Computed values

Within r²SCAN+rVV10, a BiSb3Te6(10-17) slab (#160) is found to have a surface energy per unit area of 0.41 J m⁻².

Within r2SCAN meta-GGA, ordered Mn5Sn1.5Ge1.5 (#189) is found to have a G-modulus of 39 GPa and a Young's modulus of 94 GPa.